First-principles data

Formula  Symmetry  Theory  Remark  Energy of mixing from YBr3 and TiBr3 in the R-3 structure [meV/atom]
TiYBr$_6$  R3  PET-OMat-S (machine-learned potential)  doubtful: it includes the strain energy of another functional's geometry  26.60